Simulation summary

amorphous SiO2 surface with an OH density of 4.1 nm⁻², reaction O-H* + CoCp(CO)2 → O-Co(CO)2* + CpH (CoCp(CO)2 = dicarbonyl(cyclopentadienyl)cobalt) at a full inhibitor layer of bis(dimethylamino)dimethylsilane (bound by SiMe2(NMe2)2 + H* → SiC4H12N* + C2H7N; 2.1 per nm²), less one molecule per cell,, supercell area of 1.45 nm² by r2SCAN+rVV10 (remark: one patch of a glass that a learned potential made; the reference layer relaxed to a lower form; the slab has a lower form) -> H–C distance of the forming or breaking bond in the activated complex 1.36 Å, Co–O distance of the forming or breaking bond in the activated complex 2.10 Å, O–H distance of the forming or breaking bond in the activated complex 1.25 Å, r_TS(Co–C), shortest of 5 reacting contacts 2.00 Å, longest of the 5 reacting Co–C distances at the transition state 2.67 Å
bare amorphous Al2O3, reaction [C6H5N]H* + Ru(EtCp)2 → [C6H5N]Ru(EtCp)* + EtCpH (Ru(EtCp)2 = bis(ethylcyclopentadienyl)ruthenium) at a full inhibitor layer of aniline (bound by aniline → C6H6N* + H*; 2.7 per nm²), 1.11 nm² cell by r2SCAN+rVV10 (remark: an unconfirmed saddle; one patch of a glass that a learned potential made) -> H–C distance of the forming or breaking bond in the activated complex 1.38 Å, Ru–N distance of the forming or breaking bond in the activated complex 2.28 Å, N–H distance of the forming or breaking bond in the activated complex 1.43 Å, r_TS(Ru–C), shortest of 5 reacting contacts 2.35 Å, longest of the 5 reacting Ru–C distances at the transition state 3.87 Å
a-Si3N4 with an areal density of 4.3 per nm² for NH2 and 4.3 per nm² for NH, reaction N-H* + Ru(tmm)(CO)3 → N-Ru(CO)3(tmm·H)* (Ru(tmm)(CO)3 = tricarbonyl(trimethylenemethane)ruthenium) at a full inhibitor layer of pinacolborane (bound by HBpin + H* → BC6H12O2* + H2; 1.7 per nm²), supercell area of 1.16 nm² by r2SCAN+rVV10 (remark: one patch of a glass that a learned potential made; the slab has a lower form) -> H–C distance of the forming or breaking bond in the activated complex 2.16 Å, Ru–N distance of the forming or breaking bond in the activated complex 2.85 Å, N–H distance of the forming or breaking bond in the activated complex 1.02 Å, Ru–C distance of the forming or breaking bond in the activated complex 3.24 Å
amorphous HfO2 surface with an OH density of 6.7 nm⁻², reaction O-H* + GaMe3 → O-GaMe2* + CH4 (GaMe3 = trimethylgallium) at a full inhibitor layer of butanethiol (bound by BuSH + OH* → C4H9S* + H2O; 3.3 per nm²), less one molecule per cell,, supercell area of 1.19 nm² by r2SCAN+rVV10 (remark: one patch of a glass that a learned potential made) -> H–C distance of the forming or breaking bond in the activated complex 1.36 Å, Ga–O distance of the forming or breaking bond in the activated complex 1.96 Å, O–H distance of the forming or breaking bond in the activated complex 1.32 Å, Ga–C distance of the forming or breaking bond in the activated complex 2.18 Å